Relaxed structures from a DFT study of the reaction O-H* + AlMe3 → O-AlMe2* + CH4 (first ligand exchange) on β-Si3N4(0001) with 6.0 OH and 6.0 NH per nm²

They can include metastable forms, forms that only their symmetry keeps from distorting, and reference structures, such as a clean host or a free molecule. Many lattices were held, and may come from another functional. Learned potentials proposed many of the starting structures, and made any amorphous part.

A slab (1 Al, 3 C, 45 H, 60 N, 9 O and 45 Si atoms), relaxed in r2SCAN+rVV10 with the first 60 atoms held:
163
Lattice="13.1581 0 0 -6.5791 11.3953 0 0 0 25" pbc="T T F"
H 10.907 0.976 6
H 6.859 1.361 6
H 1.971 1.461 6
H 4.328 4.775 6
H 0.28 5.159 6
H 8.55 5.26 6
H -2.251 8.573 6
H 6.859 8.958 6
H 1.971 9.058 6
H 4.546 1.866 6.36
H -0.657 2.727 6.36
H 9.269 3.005 6.359
H -2.033 5.664 6.36
H 5.922 6.525 6.36
H 2.689 6.803 6.359
H 4.546 9.463 6.36
H -0.657 10.323 6.36
H -3.89 10.602 6.359
N 8.772 0 7.197
Si 10.487 0.212 7.197
Si 7.731 1.379 7.197
Si 1.52 2.207 7.197
N -0.203 2.392 7.197
N 4.609 2.426 7.197
N 8.752 2.779 7.197
N 2.193 3.798 7.197
Si 3.908 4.011 7.197
Si 1.152 5.177 7.197
Si 8.099 6.006 7.197
N -1.97 6.225 7.197
N 6.376 6.191 7.197
N 2.173 6.577 7.197
N -4.386 7.597 7.197
Si -2.672 7.809 7.197
Si 7.731 8.975 7.197
Si 1.52 9.804 7.197
N -0.203 9.989 7.197
N 4.609 10.023 7.197
N -4.406 10.375 7.197
N 4.386 0 8.649
N 10.985 1.02 8.649
N 1.97 1.372 8.649
N 6.783 1.406 8.649
Si 5.059 1.591 8.649
Si -1.152 2.42 8.649
Si 9.251 3.586 8.649
N -2.193 3.799 8.649
N 4.406 4.818 8.649
N 0.203 5.205 8.649
N 8.549 5.171 8.649
Si -1.52 5.389 8.649
Si 5.427 6.218 8.649
Si 2.672 7.384 8.649
N 4.386 7.597 8.649
N -2.173 8.617 8.649
N 1.97 8.969 8.649
N 6.782 9.003 8.649
Si 5.059 9.188 8.649
Si -1.152 10.017 8.649
Si -3.908 11.183 8.649
N 8.772 -0.001 10.118
Si 10.493 0.197 10.097
Si 7.74 1.389 10.096
Si 1.506 2.211 10.098
N -0.221 2.394 10.101
N 4.613 2.41 10.098
N 8.763 2.791 10.099
N 2.193 3.8 10.113
Si 3.912 3.999 10.096
Si 1.161 5.189 10.097
Si 8.083 6.007 10.098
N -1.967 6.205 10.099
N 6.359 6.197 10.098
N 2.184 6.59 10.1
N -4.383 7.597 10.125
Si -2.664 7.793 10.094
Si 7.74 8.987 10.098
Si 1.505 9.806 10.097
N -0.221 9.998 10.1
N 4.614 10.004 10.1
N -4.394 10.389 10.101
N 10.994 0.99 11.548
N 6.796 1.42 11.545
N 4.416 4.796 11.544
N 0.216 5.223 11.545
N 8.522 5.174 11.548
N -2.156 8.591 11.548
N 1.933 8.97 11.548
N 6.798 9.01 11.545
N 1.947 1.382 11.551
Si 5.075 1.593 11.564
Si -1.163 2.397 11.566
Si 9.243 3.603 11.563
Si -1.502 5.376 11.561
Si 5.413 6.205 11.562
Si 2.661 7.402 11.566
Si 5.079 9.181 11.563
Si -1.169 10.014 11.557
Si -3.922 11.203 11.569
N 4.382 0.005 11.664
N 10.965 3.79 11.663
N 4.381 7.597 11.663
Si 10.463 0.217 13.013
Si 7.729 1.359 13.011
Si 1.536 2.219 13.019
N -0.169 2.404 12.979
N 4.572 2.453 12.968
N 8.754 2.731 12.967
Si 3.886 4.027 13.01
Si 1.148 5.158 13.011
Si 8.112 6.007 13.02
N -2.024 6.232 12.959
N 6.412 6.219 12.965
N 2.166 6.535 12.968
Si -2.699 7.798 12.988
Si 7.725 8.954 13.018
Si 1.538 9.808 13.018
N -0.182 10.007 12.989
N 4.565 10.039 12.967
N -4.423 10.325 12.95
N 2.19 3.803 13.112
N 2.184 11.391 13.127
N -4.384 7.594 13.168
H 4.116 1.834 13.641
H 9.523 2.639 13.634
H -0.472 3.125 13.638
H -2.459 5.616 13.648
H 2.93 6.453 13.642
H 6.104 6.927 13.634
H 4.1 9.416 13.631
H -0.442 10.775 13.617
H -3.783 10.409 13.737
H -1.204 9.079 13.979
H 11.823 1.408 14.248
H 8.433 4.217 14.24
H 6.01 9.542 14.248
O 10.906 1.091 14.317
O 6.746 1.302 14.311
H 6.026 1.953 14.263
O 4.329 4.897 14.317
O 0.179 5.091 14.323
H 5.252 5.195 14.268
O 8.625 5.167 14.316
H -0.519 5.763 14.333
H 1.856 8.056 14.313
O -2.082 8.671 14.258
O 6.732 8.893 14.31
O 2.092 8.996 14.314
O 2.108 1.477 14.35
H 1.783 0.613 14.63
H -4.661 10.005 15.807
H -3.317 11.192 15.886
Al -2.335 8.823 16.218
H -0.212 10.37 16.193
H -3.781 6.648 16.292
C -3.709 10.25 16.295
H -2.068 6.249 16.438
H 0.263 8.694 16.453
C -2.832 6.989 16.718
C -0.519 9.432 16.674
H -3.964 10.476 17.338
H -2.935 6.904 17.808
H -0.45 9.622 17.753

A slab (1 Al, 3 C, 45 H, 60 N, 9 O and 45 Si atoms), relaxed in r2SCAN+rVV10 with the first 60 atoms held:
163
Lattice="13.1581 0 0 -6.5791 11.3953 0 0 0 25" pbc="T T F"
H 10.907 0.976 6
H 6.859 1.361 6
H 1.971 1.461 6
H 4.328 4.775 6
H 0.28 5.159 6
H 8.55 5.26 6
H -2.251 8.573 6
H 6.859 8.958 6
H 1.971 9.058 6
H 4.546 1.866 6.36
H -0.657 2.727 6.36
H 9.269 3.005 6.359
H -2.033 5.664 6.36
H 5.922 6.525 6.36
H 2.689 6.803 6.359
H 4.546 9.463 6.36
H -0.657 10.323 6.36
H -3.89 10.602 6.359
N 8.772 0 7.197
Si 10.487 0.212 7.197
Si 7.731 1.379 7.197
Si 1.52 2.207 7.197
N -0.203 2.392 7.197
N 4.609 2.426 7.197
N 8.752 2.779 7.197
N 2.193 3.798 7.197
Si 3.908 4.011 7.197
Si 1.152 5.177 7.197
Si 8.099 6.006 7.197
N -1.97 6.225 7.197
N 6.376 6.191 7.197
N 2.173 6.577 7.197
N -4.386 7.597 7.197
Si -2.672 7.809 7.197
Si 7.731 8.975 7.197
Si 1.52 9.804 7.197
N -0.203 9.989 7.197
N 4.609 10.023 7.197
N -4.406 10.375 7.197
N 4.386 0 8.649
N 10.985 1.02 8.649
N 1.97 1.372 8.649
N 6.783 1.406 8.649
Si 5.059 1.591 8.649
Si -1.152 2.42 8.649
Si 9.251 3.586 8.649
N -2.193 3.799 8.649
N 4.406 4.818 8.649
N 0.203 5.205 8.649
N 8.549 5.171 8.649
Si -1.52 5.389 8.649
Si 5.427 6.218 8.649
Si 2.672 7.384 8.649
N 4.386 7.597 8.649
N -2.173 8.617 8.649
N 1.97 8.969 8.649
N 6.782 9.003 8.649
Si 5.059 9.188 8.649
Si -1.152 10.017 8.649
Si -3.908 11.183 8.649
N 8.773 0.003 10.119
Si 10.493 0.2 10.099
Si 7.739 1.391 10.1
Si 1.504 2.21 10.097
N -0.221 2.4 10.099
N 4.614 2.406 10.101
N 8.766 2.79 10.098
N 2.193 3.799 10.119
Si 3.915 3.994 10.098
Si 1.161 5.19 10.098
Si 8.083 6.006 10.096
N -1.966 6.209 10.1
N 6.358 6.192 10.099
N 2.188 6.589 10.098
N 8.768 7.595 10.117
Si -2.67 7.797 10.099
Si 7.739 8.987 10.095
Si 1.509 9.808 10.096
N -0.218 9.991 10.098
N 4.616 10.008 10.098
N -4.396 10.388 10.097
N 11 0.995 11.549
N 1.941 1.376 11.548
N 4.417 4.789 11.549
N 0.22 5.231 11.55
N 8.522 5.17 11.546
N -2.181 8.599 11.549
N 1.975 8.983 11.538
N 6.797 9.023 11.545
N 6.8 1.428 11.552
Si 5.08 1.579 11.565
Si -1.164 2.409 11.563
Si 9.244 3.598 11.563
Si -1.501 5.391 11.565
Si 5.415 6.199 11.561
Si 2.671 7.406 11.557
Si 5.077 9.184 11.561
Si -1.161 9.996 11.563
Si -3.914 11.202 11.558
N -2.193 3.802 11.664
N 4.392 7.594 11.659
N -2.196 11.39 11.658
N -0.139 9.99 12.922
Si 10.477 0.224 13.018
Si 7.725 1.345 13.024
Si 1.537 2.219 13.014
N -0.166 2.425 12.969
N 4.566 2.44 12.969
N 8.758 2.725 12.966
Si 3.891 4.016 13.015
Si 1.155 5.163 13.015
Si 8.114 6.011 13.007
N -2.009 6.25 12.976
N 6.41 6.209 12.969
N 2.188 6.533 12.964
Si -2.678 7.835 13.023
Si 7.731 8.952 13.005
Si 1.543 9.814 13.006
N 4.577 10.041 12.972
N -4.408 10.332 12.963
N 2.193 3.801 13.144
N 8.768 7.59 13.133
N 2.204 11.393 13.151
H 4.105 1.817 13.634
H 9.531 2.629 13.627
H -0.469 3.144 13.63
H -2.494 5.625 13.625
H 2.963 6.435 13.622
H 6.108 6.928 13.629
H 4.094 9.421 13.626
H -3.627 10.242 13.615
H -0.607 10.277 13.773
H 1.869 0.437 14.247
H 11.856 1.41 14.238
H 6.029 1.975 14.249
H 8.463 4.229 14.23
H 5.27 5.196 14.237
H -0.573 5.764 14.203
H 1.878 8.026 14.211
H 6.019 9.549 14.228
O 10.94 1.093 14.321
O 6.766 1.349 14.344
O 2.059 1.389 14.32
O 4.351 4.887 14.318
O 0.169 5.141 14.316
O 8.641 5.183 14.316
O -2.243 8.708 14.306
O 6.755 8.917 14.318
O 2.069 8.977 14.309
H -0.222 9.1 15.876
Al -2.567 8.642 16.009
H 0.105 10.823 16.161
H -3.254 11.109 16.233
H -4.655 10.041 16.318
H -2.932 6.198 16.554
H -1.209 6.555 16.623
C -0.066 9.862 16.647
C -3.61 10.153 16.637
C -2.2 6.948 16.877
H 0.818 9.559 17.207
H -0.906 9.954 17.342
H -3.624 10.249 17.727
H -2.258 7.002 17.968

A slab (1 Al, 3 C, 45 H, 60 N, 9 O and 45 Si atoms), relaxed in r2SCAN+rVV10 with the first 60 atoms held:
163
Lattice="13.1581 0 0 -6.5791 11.3953 0 0 0 25" pbc="T T F"
H 10.907 0.976 6
H 6.859 1.361 6
H 1.971 1.461 6
H 4.328 4.775 6
H 0.28 5.159 6
H 8.55 5.26 6
H -2.251 8.573 6
H 6.859 8.958 6
H 1.971 9.058 6
H 4.546 1.866 6.36
H -0.657 2.727 6.36
H 9.269 3.005 6.359
H -2.033 5.664 6.36
H 5.922 6.525 6.36
H 2.689 6.803 6.359
H 4.546 9.463 6.36
H -0.657 10.323 6.36
H -3.89 10.602 6.359
N 8.772 0 7.197
Si 10.487 0.212 7.197
Si 7.731 1.379 7.197
Si 1.52 2.207 7.197
N -0.203 2.392 7.197
N 4.609 2.426 7.197
N 8.752 2.779 7.197
N 2.193 3.798 7.197
Si 3.908 4.011 7.197
Si 1.152 5.177 7.197
Si 8.099 6.006 7.197
N -1.97 6.225 7.197
N 6.376 6.191 7.197
N 2.173 6.577 7.197
N -4.386 7.597 7.197
Si -2.672 7.809 7.197
Si 7.731 8.975 7.197
Si 1.52 9.804 7.197
N -0.203 9.989 7.197
N 4.609 10.023 7.197
N -4.406 10.375 7.197
N 4.386 0 8.649
N 10.985 1.02 8.649
N 1.97 1.372 8.649
N 6.783 1.406 8.649
Si 5.059 1.591 8.649
Si -1.152 2.42 8.649
Si 9.251 3.586 8.649
N -2.193 3.799 8.649
N 4.406 4.818 8.649
N 0.203 5.205 8.649
N 8.549 5.171 8.649
Si -1.52 5.389 8.649
Si 5.427 6.218 8.649
Si 2.672 7.384 8.649
N 4.386 7.597 8.649
N -2.173 8.617 8.649
N 1.97 8.969 8.649
N 6.782 9.003 8.649
Si 5.059 9.188 8.649
Si -1.152 10.017 8.649
Si -3.908 11.183 8.649
Si 10.494 0.198 10.1
Si 7.738 1.383 10.095
Si 1.502 2.212 10.098
N -0.224 2.395 10.103
N 4.614 2.41 10.097
N 8.756 2.792 10.1
N 2.193 3.8 10.112
Si 3.913 3.998 10.096
Si 1.162 5.189 10.096
Si 8.087 6.009 10.101
N -1.966 6.209 10.095
N 6.362 6.195 10.1
N 2.187 6.589 10.099
N -4.384 7.601 10.126
Si -2.665 7.795 10.09
Si 7.738 8.99 10.099
Si 1.507 9.805 10.097
N -0.221 9.994 10.099
N 4.615 10.004 10.099
N -4.396 10.391 10.102
N 2.196 11.392 10.112
N 6.789 1.379 11.535
N 4.418 4.796 11.544
N 0.217 5.227 11.543
N -2.157 8.595 11.543
N 1.929 8.966 11.549
N 6.797 9.015 11.548
N 10.988 0.993 11.551
N 1.944 1.386 11.551
Si 5.078 1.59 11.56
Si -1.172 2.4 11.57
Si 9.235 3.599 11.568
N 8.54 5.189 11.556
Si -1.501 5.375 11.551
Si 5.416 6.204 11.563
Si 2.663 7.4 11.565
Si 5.074 9.186 11.566
Si -1.169 10.019 11.554
Si -3.925 11.209 11.567
N 4.377 0.004 11.663
N 10.961 3.797 11.656
N 4.385 7.596 11.665
N 8.7 2.731 12.927
Si 10.452 0.232 13.024
Si 7.723 1.356 13.007
Si 1.532 2.223 13.018
N -0.171 2.407 12.976
N 4.573 2.453 12.96
Si 3.888 4.024 13.009
Si 1.148 5.158 13.01
Si 8.117 6.008 13.018
N -2.018 6.238 12.952
N 6.418 6.219 12.971
N 2.169 6.534 12.968
Si -2.701 7.803 12.974
Si 7.723 8.966 13.016
Si 1.533 9.802 13.02
N -0.194 9.997 12.999
N 4.557 10.045 12.964
N -4.423 10.336 12.956
N 2.191 3.805 13.117
N 2.174 11.383 13.127
N -4.386 7.606 13.168
H 4.132 1.833 13.641
H -2.475 5.601 13.605
H 2.932 6.45 13.641
H 6.107 6.934 13.63
H 4.098 9.423 13.631
H -0.44 10.787 13.607
H -0.488 3.105 13.651
H -3.761 10.403 13.725
H 9.104 3.045 13.803
H -1.208 9.09 13.964
H 6.007 9.543 14.249
O 10.915 1.056 14.346
O 6.744 1.284 14.314
H 11.83 1.369 14.283
H 6.055 1.966 14.297
O 4.338 4.894 14.314
O 0.172 5.109 14.318
O 8.658 5.128 14.29
H 5.264 5.18 14.255
H -0.538 5.769 14.278
H 1.842 8.045 14.308
O -2.087 8.67 14.254
O 6.74 8.907 14.32
O 2.071 8.987 14.321
O 2.098 1.479 14.353
H 1.797 0.593 14.581
H 8.813 5.623 15.112
H -4.571 10.2 15.885
H -3.13 11.258 15.888
H -2.794 6.179 16.116
H 8.806 7.09 16.189
Al -2.4 8.769 16.184
H -0.025 9.832 16.327
C -3.576 10.353 16.325
C -3.314 7.046 16.55
H 0.085 8.089 16.544
C -0.535 8.966 16.77
H -3.758 10.606 17.376
H -3.376 6.843 17.624
H -0.474 9.108 17.855

A slab (1 Al, 3 C, 45 H, 60 N, 9 O and 45 Si atoms), relaxed in r2SCAN+rVV10 with the first 60 atoms held:
163
Lattice="13.1581 0 0 -6.5791 11.3953 0 0 0 25" pbc="T T F"
H 10.907 0.976 6
H 6.859 1.361 6
H 1.971 1.461 6
H 4.328 4.775 6
H 0.28 5.159 6
H 8.55 5.26 6
H -2.251 8.573 6
H 6.859 8.958 6
H 1.971 9.058 6
H 4.546 1.866 6.36
H -0.657 2.727 6.36
H 9.269 3.005 6.359
H -2.033 5.664 6.36
H 5.922 6.525 6.36
H 2.689 6.803 6.359
H 4.546 9.463 6.36
H -0.657 10.323 6.36
H -3.89 10.602 6.359
N 8.772 0 7.197
Si 10.487 0.212 7.197
Si 7.731 1.379 7.197
Si 1.52 2.207 7.197
N -0.203 2.392 7.197
N 4.609 2.426 7.197
N 8.752 2.779 7.197
N 2.193 3.798 7.197
Si 3.908 4.011 7.197
Si 1.152 5.177 7.197
Si 8.099 6.006 7.197
N -1.97 6.225 7.197
N 6.376 6.191 7.197
N 2.173 6.577 7.197
N -4.386 7.597 7.197
Si -2.672 7.809 7.197
Si 7.731 8.975 7.197
Si 1.52 9.804 7.197
N -0.203 9.989 7.197
N 4.609 10.023 7.197
N -4.406 10.375 7.197
N 4.386 0 8.649
N 10.985 1.02 8.649
N 1.97 1.372 8.649
N 6.783 1.406 8.649
Si 5.059 1.591 8.649
Si -1.152 2.42 8.649
Si 9.251 3.586 8.649
N -2.193 3.799 8.649
N 4.406 4.818 8.649
N 0.203 5.205 8.649
N 8.549 5.171 8.649
Si -1.52 5.389 8.649
Si 5.427 6.218 8.649
Si 2.672 7.384 8.649
N 4.386 7.597 8.649
N -2.173 8.617 8.649
N 1.97 8.969 8.649
N 6.782 9.003 8.649
Si 5.059 9.188 8.649
Si -1.152 10.017 8.649
Si -3.908 11.183 8.649
N 8.772 0 10.114
Si 10.492 0.197 10.096
Si 7.74 1.39 10.097
Si 1.505 2.21 10.097
N -0.221 2.395 10.098
N 4.614 2.41 10.099
N 8.762 2.792 10.099
N 2.194 3.798 10.112
Si 3.913 3.998 10.098
Si 1.162 5.188 10.097
Si 8.082 6.007 10.099
N -1.964 6.207 10.099
N 6.357 6.197 10.1
N 2.185 6.591 10.101
N -4.385 7.597 10.123
Si -2.665 7.793 10.093
Si 7.74 8.988 10.098
Si 1.507 9.807 10.097
N -0.22 9.998 10.1
N 4.613 10.003 10.1
N -4.391 10.387 10.101
N 10.993 0.992 11.545
N 1.942 1.377 11.547
N 6.796 1.423 11.546
N 4.415 4.793 11.548
N 0.22 5.218 11.545
N 8.521 5.176 11.549
N -2.159 8.593 11.546
N 6.8 9.022 11.549
Si 5.076 1.594 11.566
Si -1.165 2.401 11.561
Si 9.244 3.607 11.561
Si -1.497 5.377 11.559
Si 5.412 6.203 11.567
Si 2.658 7.401 11.569
N 1.933 8.972 11.55
Si 5.078 9.182 11.565
Si -1.168 10.013 11.555
Si -3.918 11.204 11.565
N 4.384 0.004 11.661
N 10.965 3.794 11.654
N 4.381 7.596 11.666
Si 10.463 0.222 13.01
Si 7.732 1.366 13.01
Si 1.532 2.219 13.013
N -0.171 2.411 12.967
N 4.57 2.449 12.971
N 8.758 2.736 12.965
Si 3.886 4.023 13.016
Si 1.147 5.154 13.014
Si 8.115 6.009 13.022
N -2.017 6.235 12.952
N 6.415 6.219 12.967
N 2.156 6.536 12.97
Si -2.699 7.793 12.983
Si 7.728 8.957 13.02
Si 1.535 9.813 13.017
N -0.185 10.009 12.99
N 4.565 10.043 12.967
N -4.405 10.328 12.965
N 8.764 -0.001 13.119
N 2.19 3.797 13.119
N -4.384 7.598 13.157
H 9.524 2.645 13.634
H -0.482 3.115 13.639
H 6.102 6.915 13.646
H 4.107 9.423 13.637
H -0.452 10.775 13.619
H 4.131 1.829 13.655
H -2.416 5.615 13.656
H 2.907 6.472 13.659
H -3.677 10.32 13.679
H -1.22 9.08 13.96
H 6.013 9.562 14.241
O 10.901 1.093 14.317
O 6.768 1.303 14.321
O 2.057 1.419 14.332
H 11.824 1.39 14.273
H 6.04 1.943 14.308
H 8.441 4.23 14.261
O 4.323 4.895 14.322
O 0.188 5.067 14.332
H 5.249 5.181 14.295
O 8.642 5.179 14.321
O -2.096 8.673 14.252
O 6.738 8.918 14.314
O 2.083 9.016 14.328
H 1.81 0.485 14.355
H -0.427 5.802 14.45
H 1.818 8.086 14.373
H -2.927 11.31 15.796
H -1.17 11.189 15.944
H 0.351 8.323 16.225
Al -2.206 8.813 16.238
H -3.962 6.889 16.293
H -4.79 8.443 16.288
C -2.118 10.788 16.328
H -0.53 6.804 16.475
C -3.902 7.921 16.659
C -0.53 7.878 16.705
H -2.186 11.142 17.364
H -4.014 7.865 17.75
H -0.335 7.939 17.783

A slab (1 Al, 3 C, 45 H, 60 N, 9 O and 45 Si atoms), relaxed in r2SCAN+rVV10 with the first 60 atoms held:
163
Lattice="13.1581 0 0 -6.5791 11.3953 0 0 0 25" pbc="T T F"
H 10.907 0.976 6
H 6.859 1.361 6
H 1.971 1.461 6
H 4.328 4.775 6
H 0.28 5.159 6
H 8.55 5.26 6
H -2.251 8.573 6
H 6.859 8.958 6
H 1.971 9.058 6
H 4.546 1.866 6.36
H -0.657 2.727 6.36
H 9.269 3.005 6.359
H -2.033 5.664 6.36
H 5.922 6.525 6.36
H 2.689 6.803 6.359
H 4.546 9.463 6.36
H -0.657 10.323 6.36
H -3.89 10.602 6.359
N 8.772 0 7.197
Si 10.487 0.212 7.197
Si 7.731 1.379 7.197
Si 1.52 2.207 7.197
N -0.203 2.392 7.197
N 4.609 2.426 7.197
N 8.752 2.779 7.197
N 2.193 3.798 7.197
Si 3.908 4.011 7.197
Si 1.152 5.177 7.197
Si 8.099 6.006 7.197
N -1.97 6.225 7.197
N 6.376 6.191 7.197
N 2.173 6.577 7.197
N -4.386 7.597 7.197
Si -2.672 7.809 7.197
Si 7.731 8.975 7.197
Si 1.52 9.804 7.197
N -0.203 9.989 7.197
N 4.609 10.023 7.197
N -4.406 10.375 7.197
N 4.386 0 8.649
N 10.985 1.02 8.649
N 1.97 1.372 8.649
N 6.783 1.406 8.649
Si 5.059 1.591 8.649
Si -1.152 2.42 8.649
Si 9.251 3.586 8.649
N -2.193 3.799 8.649
N 4.406 4.818 8.649
N 0.203 5.205 8.649
N 8.549 5.171 8.649
Si -1.52 5.389 8.649
Si 5.427 6.218 8.649
Si 2.672 7.384 8.649
N 4.386 7.597 8.649
N -2.173 8.617 8.649
N 1.97 8.969 8.649
N 6.782 9.003 8.649
Si 5.059 9.188 8.649
Si -1.152 10.017 8.649
Si -3.908 11.183 8.649
Si 10.495 0.198 10.098
Si 7.74 1.387 10.099
Si 1.503 2.209 10.094
N -0.221 2.397 10.098
N 4.614 2.411 10.102
N 8.761 2.791 10.1
N 2.19 3.797 10.119
Si 3.911 4.001 10.098
Si 1.161 5.192 10.099
Si 8.081 6.008 10.096
N -1.966 6.208 10.098
N 6.356 6.195 10.1
N 2.187 6.592 10.1
N -4.386 7.596 10.113
Si -2.666 7.795 10.095
Si 7.742 8.986 10.097
Si 1.508 9.805 10.097
N -0.217 9.992 10.095
N 4.621 10.008 10.101
N -4.39 10.387 10.101
N 2.196 11.394 10.117
N 10.994 1.001 11.546
N 1.941 1.371 11.547
N 4.385 4.816 11.542
N 0.22 5.231 11.548
N 8.521 5.176 11.545
N -2.164 8.595 11.544
N 1.949 8.974 11.547
N 6.802 1.41 11.555
Si 5.079 1.594 11.57
Si -1.167 2.411 11.56
Si 9.24 3.607 11.561
Si -1.5 5.387 11.561
Si 5.409 6.205 11.563
Si 2.671 7.404 11.565
N 6.808 9.03 11.551
Si 5.087 9.191 11.569
Si -1.158 10 11.557
Si -3.9 11.202 11.558
N 10.961 3.802 11.657
N 4.391 7.606 11.663
N -2.184 11.392 11.652
N 4.568 2.472 12.932
Si 10.483 0.225 13.013
Si 7.74 1.357 13.005
Si 1.536 2.243 12.988
N -0.164 2.437 12.956
N 8.758 2.735 12.971
Si 3.895 4.023 13.016
Si 1.146 5.17 13.021
Si 8.115 6.022 13.008
N -2.01 6.244 12.967
N 6.414 6.219 12.961
N 2.177 6.539 12.971
Si -2.685 7.817 13.008
Si 7.731 8.958 13.019
Si 1.548 9.813 13.013
N -0.159 10.01 12.961
N 4.594 10.061 12.964
N -4.399 10.352 12.994
N 8.785 0.001 13.139
N -4.381 7.603 13.118
N 2.19 3.808 13.153
H 9.54 2.639 13.622
H -0.477 3.137 13.631
H -2.479 5.625 13.631
H 2.943 6.452 13.641
H 6.091 6.903 13.645
H -3.6 10.199 13.619
H -0.488 10.714 13.622
H 4.217 9.442 13.681
H 4.703 1.984 13.814
H 1.886 0.319 13.972
H 8.444 4.249 14.244
H -0.568 5.777 14.238
O 10.903 1.103 14.326
O 1.956 1.279 14.267
O 6.696 1.335 14.27
H 11.834 1.374 14.329
O 4.342 4.885 14.327
O 0.156 5.133 14.314
H 5.275 5.147 14.297
O 8.647 5.198 14.312
H 1.861 8.053 14.287
O -2.246 8.694 14.313
O 6.784 8.863 14.341
H -1.323 8.991 14.271
O 2.062 9.002 14.331
H 6.213 9.619 14.52
H 7.021 1.054 15.131
H -2.229 11.369 15.529
H 4.806 1.585 16.112
Al 2.224 1.341 16.222
H 2.579 3.918 16.236
H -0.136 0.245 16.31
C 4.119 0.746 16.279
H 0.866 3.561 16.433
H -5.475 10.378 16.37
C 1.873 3.214 16.692
C -5.719 11.393 16.71
H 4.387 0.313 17.25
H 1.969 3.342 17.778
H -5.85 11.321 17.796

A slab (1 Al, 3 C, 45 H, 60 N, 9 O and 45 Si atoms), relaxed in r2SCAN+rVV10 with the first 60 atoms held:
163
Lattice="13.1581 0 0 -6.5791 11.3953 0 0 0 25" pbc="T T F"
H 10.907 0.976 6
H 6.859 1.361 6
H 1.971 1.461 6
H 4.328 4.775 6
H 0.28 5.159 6
H 8.55 5.26 6
H -2.251 8.573 6
H 6.859 8.958 6
H 1.971 9.058 6
H 4.546 1.866 6.36
H -0.657 2.727 6.36
H 9.268 3.005 6.359
H -2.033 5.664 6.36
H 5.922 6.525 6.36
H 2.69 6.803 6.359
H 4.546 9.463 6.36
H -0.657 10.323 6.36
H -3.89 10.602 6.359
N 8.772 0 7.197
Si 10.487 0.212 7.197
Si 7.731 1.378 7.197
Si 1.52 2.207 7.197
N -0.203 2.392 7.197
N 4.609 2.426 7.197
N 8.752 2.779 7.197
N 2.193 3.798 7.197
Si 3.908 4.011 7.197
Si 1.152 5.177 7.197
Si 8.099 6.006 7.197
N -1.97 6.225 7.197
N 6.376 6.19 7.197
N 2.173 6.577 7.197
N -4.386 7.597 7.197
Si -2.672 7.809 7.197
Si 7.731 8.975 7.197
Si 1.52 9.804 7.197
N -0.203 9.989 7.197
N 4.609 10.023 7.197
N -4.406 10.375 7.197
N 4.386 0 8.649
N 10.985 1.02 8.649
N 1.97 1.372 8.649
N 6.782 1.406 8.649
Si 5.059 1.591 8.649
Si -1.152 2.42 8.649
Si 9.251 3.586 8.649
N -2.193 3.798 8.649
N 4.406 4.818 8.649
N 0.203 5.205 8.649
N 8.549 5.171 8.649
Si -1.52 5.39 8.649
Si 5.427 6.218 8.649
Si 2.672 7.384 8.649
N 4.386 7.597 8.649
N -2.173 8.617 8.649
N 1.97 8.969 8.649
N 6.782 9.003 8.649
Si 5.059 9.188 8.649
Si -1.152 10.017 8.649
Si -3.908 11.183 8.649
Si 10.488 0.203 10.096
Si 7.74 1.389 10.099
Si 1.5 2.21 10.094
N -0.223 2.399 10.099
N 4.612 2.408 10.101
N 8.759 2.795 10.1
N 2.192 3.796 10.127
Si 3.914 3.997 10.1
Si 1.163 5.193 10.099
Si 8.083 6.007 10.096
N -1.96 6.21 10.101
N 6.358 6.193 10.099
N 2.191 6.589 10.1
N -4.383 7.595 10.115
Si -2.663 7.796 10.096
Si 7.739 8.979 10.099
Si 1.507 9.805 10.1
N -0.218 9.995 10.096
N 4.62 10.013 10.099
N -4.393 10.383 10.1
N 2.191 11.394 10.11
N 10.963 1.023 11.536
N 1.936 1.367 11.547
N 8.522 5.18 11.547
N -2.16 8.599 11.544
N 1.947 8.971 11.548
N 6.8 1.426 11.55
Si 5.084 1.591 11.566
Si -1.18 2.412 11.556
Si 9.237 3.607 11.565
N 4.409 4.795 11.551
N 0.224 5.225 11.552
Si -1.496 5.387 11.564
Si 5.413 6.206 11.563
Si 2.674 7.407 11.565
N 6.805 9.009 11.557
Si 5.079 9.197 11.568
Si -1.15 10.005 11.563
Si -3.901 11.198 11.55
N 4.391 0 11.661
N 10.958 3.808 11.66
N 4.394 7.601 11.655
N 4.592 10.091 12.925
Si 10.469 0.232 13.008
Si 7.73 1.363 13.018
Si 1.512 2.232 12.985
N -0.178 2.436 12.953
N 4.568 2.454 12.955
N 8.742 2.75 12.979
Si 3.892 4.02 13.021
Si 1.153 5.163 13.023
Si 8.122 6.027 13.009
N -2 6.246 12.971
N 6.418 6.224 12.965
N 2.19 6.523 12.962
Si -2.673 7.819 13.006
Si 7.73 8.956 13.013
Si 1.559 9.815 13.022
N -0.154 10.016 12.964
N -4.391 10.347 12.994
N 8.772 0.009 13.117
N -4.369 7.608 13.12
N 2.189 3.788 13.177
H 9.516 2.647 13.638
H -0.5 3.113 13.645
H -2.469 5.628 13.635
H 2.945 6.463 13.647
H 6.096 6.918 13.64
H -3.573 10.17 13.587
H -0.459 10.725 13.633
H 4.273 1.844 13.715
H 4.633 9.571 13.795
H 1.884 0.272 13.918
O 1.944 1.237 14.243
H -0.552 5.784 14.25
H -1.316 9.018 14.247
O 10.892 1.099 14.327
O 6.791 1.264 14.348
H 11.828 1.343 14.348
H 8.467 4.259 14.252
O 4.349 4.89 14.323
O 0.173 5.141 14.324
H 5.271 5.19 14.254
O 8.651 5.212 14.32
H 1.834 8.054 14.3
O -2.237 8.707 14.307
O 6.705 8.91 14.287
O 2.04 8.999 14.344
H 6.161 1.971 14.529
H 7.075 9.171 15.145
H 4.662 0.95 15.902
H 4.282 2.693 15.936
H -4.397 10.062 15.98
Al 2.101 1.293 16.194
H 0.943 3.627 16.31
H -6.062 10.667 16.306
C 4.023 1.715 16.366
H -0.262 2.344 16.43
C -4.995 10.797 16.539
C 0.76 2.628 16.72
H 4.343 1.761 17.414
H -4.883 10.527 17.595
H 0.732 2.744 17.811
